When Pt2Te in P63/mmc is calculated with DFT (r2SCAN), the reflectance (450 nm) is 55 %, the reflectance (550 nm) is 62 %, the reflectance (633 nm) is 67 % and the reflectance (650 nm) is 67 %.